hydrogen volume diffusion in crystalline fcc copper | r2SCAN (remark: this method missed its lab check) | ΔE_sub of H relative to the most stable H state there: 0.96 eV | relative energy of interstitial H, referenced to the most stable H state there: 0.00 eV